First-principles data

PBE0-D3(BJ)/SMD//B3LYP-D4 with no outer waters gives the aqueous conversion of [Cu(C6H4O2)2]²⁻ (square planar, doublet, ligand bound by 4 phenolic O) to [Cu(C6H4O2)(C6H5O2)(OH)]²⁻ (square planar, doublet, ligand bound by 3 phenolic O, protonated at phenolic O) (balanced by liquid water; ligand, in any protonation state: catecholate) (remark: not checked against measurements) a ΔG⦵ at 25 °C of 36.1 kJ mol⁻¹.
ωB97M-V/SMD//B3LYP-D4 with 12 explicit outer waters and a learned potential's vibrations gives the aqueous conversion of [Zn(HO2)3(H2O)2]⁻ (trigonal bipyramidal, singlet, ligand bound by 3 O, protonated at O ×3) to [Zn(HO2)(H2O2)2(OH)2]⁻ (trigonal bipyramidal, singlet, ligand bound by 1 O and 2 OH, protonated at O ×3 and coordinated O ×2) (balanced by liquid water; ligand, in any protonation state: peroxide) (remark: not checked against measurements; unsure by about 10 kJ/mol) a ΔG⦵ at 25 °C of 12.0 kJ mol⁻¹.
PBE0-D3(BJ)/SMD//B3LYP-D4 with no outer waters predicts that the aqueous conversion of [Pb(NH3)(OH)(H2O)2]⁺ (distorted seesaw, singlet) to [Pb(NH3)(OH)]⁺ (bent, singlet) (balancing H2O in the liquid state) (remark: not checked against measurements) has a ΔG⦵ at 25 °C of 7.4 kJ mol⁻¹.
PBE0-D3(BJ)/SMD//B3LYP-D4 with no outer waters predicts that the aqueous conversion of [Si(C6H5O3)(OH)4]⁻ (trigonal bipyramidal, singlet, ligand bound by 1 phenolic O) to [SiO(C6H5O3)(OH)2]⁻ (tetrahedral, singlet, ligand bound by 1 phenolic O) (balanced by liquid water; ligand, in any protonation state: maltolate) (remark: not checked against measurements) has a ΔG⦵ at 25 °C of 1.9 kJ mol⁻¹.
PBE0-D3(BJ)/SMD//B3LYP-D4 with no outer waters gives the aqueous conversion of [MoO3Cl]⁻ (tetrahedral, singlet) to [MoO2Cl(OH)2(H2O)]⁻ (octahedral, singlet) (balanced by liquid water) (remark: not checked against measurements) a ΔG⦵ at 25 °C of 34.6 kJ mol⁻¹.
LC-ωPBE-D3(BJ)/SMD//B3LYP-D4 with no outer waters gives the aqueous conversion of [In(C4H5O6)(H2O)5]²⁺ (octahedral, singlet, ligand bound by 1 carboxyl O, protonated at alcohol O ×2 and carboxyl O) to [In(C4H5O6)(H2O)4]²⁺ (octahedral, singlet, ligand bound by 1 alcohol OH and 1 carboxyl O, protonated at alcohol O, carboxyl O and coordinated alcohol O) (balanced by liquid water; ligand, in any protonation state: L-tartrate) (remark: not checked against measurements) a ΔG⦵ at 25 °C of -4.0 kJ mol⁻¹.
r2SCAN-D4/SMD//B3LYP-D4 with no outer waters predicts that the aqueous conversion of [Co(C2H3N3)2(H2O)4]²⁺ (octahedral, quartet, ligand bound by 2 ring N, protonated at ring N ×2) to [Co(C2H3N3)2(H2O)3]²⁺ (trigonal bipyramidal, quartet, ligand bound by 2 ring N, protonated at ring N ×2) (balanced by liquid water; ligand, in any protonation state: 1,2,4-triazole) (remark: not checked against measurements) has a ΔG⦵ at 25 °C of 18.9 kJ mol⁻¹.
r2SCAN-D4/SMD//B3LYP-D4 with no outer waters predicts that the aqueous conversion of [Ce(H3SiO4)(H2O)7]³⁺ (square antiprismatic, singlet, ligand bound by 1 O, protonated at O ×3) to [Ce(H3SiO4)(H2O)6]³⁺ (capped octahedral, singlet, ligand bound by 1 O, protonated at O ×3) (balanced by liquid water; ligand, in any protonation state: silicate) (remark: not checked against measurements) has a ΔG⦵ at 25 °C of 16.9 kJ mol⁻¹.
PBE0-D3(BJ)/SMD//B3LYP-D4 with no outer waters predicts that the aqueous conversion of [CoCl3(H2O)3] (octahedral, singlet) to [CoCl3(H2O)2] (trigonal bipyramidal, quintet) (balancing H2O in the liquid state) (remark: not checked against measurements) has a ΔG⦵ at 25 °C of -32.0 kJ mol⁻¹.
PBE0-D3(BJ)/SMD//B3LYP-D4 with no outer waters gives the aqueous conversion of [YF2(H2O)6]⁺ (dodecahedral, singlet) to [YF2(H2O)7]⁺ (capped square antiprismatic, singlet) (balancing H2O in the liquid state) (remark: not checked against measurements) a ΔG⦵ at 25 °C of 24.5 kJ mol⁻¹.
LC-ωPBE-D3(BJ)/SMD//B3LYP-D4 with no outer waters predicts that the aqueous conversion of [Si(C2H4NO2)2(OH)4]²⁻ (octahedral, singlet, ligand bound by 2 amine N) to [SiO(C2H4NO2)2(OH)2]²⁻ (trigonal bipyramidal, singlet, ligand bound by 2 amine N) (balanced by liquid water; ligand, in any protonation state: glycinate) (remark: not checked against measurements) has a ΔG⦵ at 25 °C of 6.5 kJ mol⁻¹.
ωB97M-V/SMD//B3LYP-D4 with no outer waters predicts that the aqueous conversion of [Bi(C2H3N3)(OH)(H2O)4]²⁺ (pentagonal pyramidal, singlet, ligand bound by 1 ring N, protonated at ring N) to [Bi(C2H3N3)(OH)(H2O)3]²⁺ (square pyramidal, singlet, ligand bound by 1 ring N, protonated at ring N) (balanced by liquid water; ligand, in any protonation state: 1,2,4-triazole) (remark: not checked against measurements) has a ΔG⦵ at 25 °C of -3.3 kJ mol⁻¹.